| formula | space group | functional | magnetic moment [μB/atom] |
|---|---|---|---|
| W3As4 | C2/m | r²SCAN | 0.00 |
| NiSeO4·H2O | C2/c | r²SCAN+U | 0.00 |